* K₂TaRuO₆ (Fm3̄m): SevenNet-0 (machine-learned potential) (remark: not the ground state) lowest optical phonon frequency at Γ (imaginary shown as negative) 124.0 cm^-1
* TaNiGe₂ (P4/mmm): PET-OMat-S (machine-learned potential) lowest optical phonon frequency at Γ (imaginary shown as negative) 71.57 cm^-1
* ScCuOS (P4/nmm): DFT (PBEsol) lowest optical phonon frequency at Γ (imaginary shown as negative) 47.74 cm^-1, mean high-frequency relative permittivity 8.882, polarization-averaged long-wavelength refractive index 2.980
* Ti3C2N (P-3m1), +2.4% uniaxial strain along [1-100], other dimensions held: GFN1-xTB (tight binding) lowest optical phonon frequency at Γ (imaginary shown as negative) 135.6 cm^-1
* KAg₂PTe₄ (I4̄2m): DFT (PBEsol) lowest optical phonon frequency at Γ (imaginary shown as negative) -33.96 cm^-1
* TaPtAl (F4̄3m): SevenNet-0 (machine-learned potential) lowest optical phonon frequency at Γ (imaginary shown as negative) 143.0 cm^-1
* Mg₂In (Immm): PET-OMat-S (machine-learned potential) lowest optical phonon frequency at Γ (imaginary shown as negative) 93.74 cm^-1
* ordered In₀.₂₅Ga₀.₇₅P (P3m1): DFT (r2SCAN) lowest optical phonon frequency at Γ (imaginary shown as negative) 54.14 cm^-1
* WRuN (P2/m): DFT (PBEsol) lowest optical phonon frequency at Γ (imaginary shown as negative) 75.13 cm^-1
* CaCdZn₃Se₅ (Imm2): MACE-MPA-0 (machine-learned potential) lowest optical phonon frequency at Γ (imaginary shown as negative) 23.09 cm^-1
* AgCu₂Sn (P4mm): DFT (PBEsol) lowest optical phonon frequency at Γ (imaginary shown as negative) 69.27 cm^-1
* BaAl2PbO6 (R-3): DFT (PBEsol) lowest optical phonon frequency at Γ (imaginary shown as negative) 69.99 cm^-1, mean high-frequency relative permittivity 3.589, polarization-averaged long-wavelength refractive index 1.894, Δn (n_e − n_o) -0.135
* CsK4H5 (C2/m): MACE-MPA-0 (machine-learned potential) lowest optical phonon frequency at Γ (imaginary shown as negative) 52.66 cm^-1
* LiRuF6 (P312), +1.2% biaxial strain in the (0001) plane: DFT (r2SCAN) lowest optical phonon frequency at Γ (imaginary shown as negative) 126.1 cm^-1
* Lu₂BiAsO₈ (C2): DFT (r2SCAN) lowest optical phonon frequency at Γ (imaginary shown as negative) 70.61 cm^-1, mean high-frequency relative permittivity 4.623, polarization-averaged long-wavelength refractive index 2.150
* ordered Rb₀.₅Cs₂.₅P (P3m1): DFT (PBEsol) lowest optical phonon frequency at Γ (imaginary shown as negative) 23.57 cm^-1
* In₂AuSn₂ (P3m1): PET-OMat-S (machine-learned potential) lowest optical phonon frequency at Γ (imaginary shown as negative) 44.32 cm^-1
* MgTiCu₄ (F4̄3m), cell parameters taken from MgHfCu₄: DFT (PBEsol) lowest optical phonon frequency at Γ (imaginary shown as negative) 96.45 cm^-1
* SrAg₂Zn (R3m): MACE-MPA-0 (machine-learned potential) lowest optical phonon frequency at Γ (imaginary shown as negative) 51.90 cm^-1
* IrRhCdAl (F4̄3m): DFT (r2SCAN) lowest optical phonon frequency at Γ (imaginary shown as negative) 158.8 cm^-1
* BeLi₂Br₄ (I4̄2m): DFT (r2SCAN) lowest optical phonon frequency at Γ (imaginary shown as negative) 47.66 cm^-1, mean high-frequency relative permittivity 2.758, polarization-averaged long-wavelength refractive index 1.661, Δn (n_e − n_o) 0.008
* ScHfIrAg (F4̄3m): MACE-MPA-0 (machine-learned potential) lowest optical phonon frequency at Γ (imaginary shown as negative) 56.14 cm^-1
* KNbS2 (P63/mmc): DFT (r2SCAN) lowest optical phonon frequency at Γ (imaginary shown as negative) 53.12 cm^-1, orientation-averaged phonon thermal conductivity at 300 K 12.49 W m⁻¹ K⁻¹, 300 K lattice thermal conductivity (LTC) transverse to the c axis 15.74 W m⁻¹ K⁻¹, κ_L along the c axis at 300 K 5.976 W m⁻¹ K⁻¹, average κ_L at 300 K (isotopically pure) 12.78 W m⁻¹ K⁻¹
* WAlO₄ (Cmmm), (010) plane strained biaxially by +3.6%, remaining dimensions unchanged: DFT (r2SCAN) (remark: doubtful) lowest optical phonon frequency at Γ (imaginary shown as negative) 43.89 cm^-1